First-principles data

According to PBEsol, TiMo₂RuN₄(112̄0) (P3̄m1) (7.1 Å thin film) (remark: doubtful: the average over energy may be far from the value at the Fermi level itself, and can even change the other way) has an electronic DOS in a window of about ±0.2 eV centered on the Fermi energy of 0.655 states/eV per atom.